bulk α (corundum, R-3c) Ga2O3 was studied in r2SCAN+rVV10 (remark: not checked against measurements), where its volume per cation equals 24.15 Å³ and its energy above bulk β (C2/m) equals -1.3 meV per cation.